Simulation summary

Within DFT-LDA, Heusler Co2MnSi is found to have a net magnetization of 1.25 μ_B/atom. Experiment gives it a saturation moment per atom of 1.27 μB.
Within HSE06 hybrid DFT, CdSiN2 [I-42d] is found to have a calculated band-gap energy of 3.08 eV.
Sc2HfTl [P4/mmm] was studied in v2-sregTM, where its near-Fermi-level density of states (DOS, window half-width ≈ 0.4 eV) equals 1.014 states/eV per atom.
Within PET-OMat-S (machine-learned potential), ordered PdAl0.5Ga0.5 [P4/mmm] (2 + 2 superlattice) is found to have a bulk modulus B of 135 GPa.